Q: What does DD-r2SCAN give for Cu at the Ti position in rutile TiO2 (overall spin moment 5 μB when the defect charge is +2, 4 μB when it is +1, metastable arrangement when it is +1) (remark: the same atoms are lower as another defect; depends on the cell's size; the host also self-traps holes; from an extrapolated curve; such barriers missed their lab check, and real ones can be far lower)?
A: The classical capture barrier from the configuration-coordinate curves (hole capture at charge +1) is 0.10 eV and the Marcus capture barrier (hole capture at charge +1) is 0.10 eV.

Q: What does hybrid DFT (HSE06) give for the complex formed by a Zn antisite on the Ga site and Mg at the Zn position in InGaZnO4 [P2/m, monoclinic] (ordered cation arrangement, net magnetization 1 μB (q = 0), 0 μB (q = -1)) (remark: such barriers missed their lab check, and real ones can be far lower)?
A: The classical capture barrier from the configuration-coordinate curves (electron capture at charge 0) is 0.32 eV.